Computed values

At the GLLB-SC level, α-cristobalite SiO2 (space group P41212) shows a hole effective mass (harmonic mean over directions) of 1.857 m_e.

According to PBE+D3, trigonal Al3P2As (space group P3m1) (+3.38% shear, axes [11-20] and [1-100]) has a hole effective mass (harmonic mean over directions) of 0.325 m_e.

At the DFT-PBEsol level, CdZnS2 (space group P3m1) (+2% biaxial strain in the (10-10) plane) shows a hole effective mass (harmonic mean over directions) of 0.422 m_e, a total energy per atom referenced to zero strain of 5.489 meV atom⁻¹ and an average in-plane stress (tensile positive) of 2.132 GPa.

According to DFT-PBE, cubic ordered Mg2Ge0.5Si0.5O4 (space group F-43m) (remark: doubtful) has a hole effective mass (harmonic mean over directions) of 2.232 m_e.

At the DFT-r2SCAN level, orthorhombic CsCu2Cl3 (space group Cmcm) ((001) biaxial strain, ε∥ = +1.6%, ε⊥ = 0) (remark: doubtful) shows a hole effective mass (harmonic mean over directions) of 4.416 m_e.

According to DFT-PBE, hexagonal TiSiO4 (space group P6_3) (at p = 12 GPa) has a hole effective mass (harmonic mean over directions) of 2.048 m_e.

According to r2SCAN+rVV10, trigonal Pb3HfZr2Se9 (space group P3m1) has a hole effective mass (harmonic mean over directions) of 0.642 m_e.

At the DFT-r2SCAN level, beta-Y2Si2O7 (under uniaxial strain of +3% in the [001] direction, other dimensions fixed) (remark: doubtful) shows a hole effective mass (harmonic mean over directions) of 2.899 m_e.

According to optB88-vdW, monoclinic LuGaAl2O6 (space group C2/m) (remark: doubtful) has a hole effective mass (harmonic mean over directions) of 2.027 m_e.

According to optB88-vdW, trigonal ordered W0.5Mo0.5Se1.25Te0.75 (space group P3m1) (remark: doubtful: the gap is so narrow that the bands may be inverted) has a hole effective mass (harmonic mean over directions) of 1.035 m_e.

According to DFT-PBE, monoclinic ordered In0.25Ga0.625Al0.125N (space group Cm) has a hole effective mass (harmonic mean over directions) of 0.396 m_e.

At the PBE+D3(BJ) level, Si2CN4 (space group Aea2) (+1.2% biaxial strain in the (001) plane) (remark: doubtful) shows a hole effective mass (harmonic mean over directions) of 2.671 m_e.

At the GLLB-SC level, cubic ordered Ge2.5Si0.5N4 (space group F-43m) (uniaxially strained by +4.5% along [111]) shows a hole effective mass (harmonic mean over directions) of 1.247 m_e.

At the GLLB-SC level, RbLiTa2O6 (space group R32) (remark: doubtful) shows a hole effective mass (harmonic mean over directions) of 2.268 m_e.

According to DFT (LDA), orthorhombic Cd3Pb5O8 (space group Imm2) (remark: doubtful) has a hole effective mass (harmonic mean over directions) of 2.606 m_e.

According to DFT-PBE, tetragonal CaPbTi2O6 (space group I4mm) has a hole effective mass (harmonic mean over directions) of 0.809 m_e.

According to DFT-PBEsol, monoclinic ZrGe2SiO8 (space group C2) (remark: doubtful) has a hole effective mass (harmonic mean over directions) of 4.000 m_e.

According to DFT-PBEsol, Li7TaO6 (space group R3) (+0.5% biaxial strain in the (0001) plane) (remark: doubtful: the differences between the cells may be largely numerical noise or rounding) has a hole effective mass (harmonic mean over directions) of 1.162 m_e.

According to DFT-PBE, monoclinic ordered Ge0.375Si0.625 (space group Pm) has a hole effective mass (harmonic mean over directions) of 0.165 m_e.

At the DFT-PBE level, tetragonal TlRbPb2I6 (space group P4/mmm) shows a hole effective mass (harmonic mean over directions) of 0.131 m_e.

According to rev-vdW-DF2, orthorhombic ordered Sn0.5Ge0.5Se0.5Te0.5 (space group Pmc2_1) (-1% (100) biaxial strain) (remark: doubtful: the gap is so narrow that the bands may be inverted) has a hole effective mass (harmonic mean over directions) of 0.165 m_e.

According to DFT-PBE, hexagonal ordered Na0.5Li0.5S (space group P-6m2) has a hole effective mass (harmonic mean over directions) of 1.556 m_e and a relative energy taking the P3m1 atomic ordering with 50% unlike-species pairs as zero of 0.250 meV atom⁻¹.

According to DFT-PBE, orthorhombic ordered PbS0.25Se0.375Te0.375 (space group Pmm2) (uniaxially strained by -1% along [001]) (remark: doubtful) has a hole effective mass (harmonic mean over directions) of 0.425 m_e.

At the RPBE level, rhombohedral InScO3 (space group R32) (remark: doubtful) shows a hole effective mass (harmonic mean over directions) of 1.484 m_e.

According to DFT-PBEsol, monoclinic ordered GeS0.5Se0.5 (space group P2_1/m) (under uniaxial strain of -2.4% in the [100] direction, other dimensions fixed) has a hole effective mass (harmonic mean over directions) of 0.375 m_e.

At the DFT-PBEsol level, orthorhombic ordered Sn0.5Ge0.5N (space group Ima2) (+1.5% (001) biaxial strain) shows a hole effective mass (harmonic mean over directions) of 0.579 m_e, a total energy per atom referenced to zero strain of 3.971 meV atom⁻¹ and an average in-plane stress (tensile positive) of 3.382 GPa.

At the revPBE level, trigonal ZrSi3C4 (space group P3m1) shows a hole effective mass (harmonic mean over directions) of 2.099 m_e.

At the PBE+D3(BJ) level, tetragonal ordered ZnS0.5Se0.5 (space group P-4m2) shows a hole effective mass (harmonic mean over directions) of 0.310 m_e.

At the DFT-PBE level, orthorhombic ordered AlP0.6As0.4 (space group Imm2) shows a hole effective mass (harmonic mean over directions) of 0.413 m_e.

According to DFT-PBE, triclinic ordered Cs0.5Rb0.5LuSe2 (space group P-1) (P-1 configuration) has a hole effective mass (harmonic mean over directions) of 0.406 m_e and a ΔE relative to the C2/m configuration of 0.423 meV atom⁻¹.

At the PBE+D3(BJ) level, rhombohedral RbLaS2 (space group R-3m) (uniaxially strained by -0.8% along [0001]) shows a hole effective mass (harmonic mean over directions) of 0.700 m_e, a total energy per atom referenced to zero strain of 0.311 meV atom⁻¹ and a σ (uniaxial, tension positive) of -0.413 GPa.

According to GLLB-SC, hexagonal GeTe (space group P6_3/mmc) has a hole effective mass (harmonic mean over directions) of 0.088 m_e. In experiments on GeTe (R3m), the hole mass is 0.3 m_e (2e+20 carriers per cm³, density-of-states).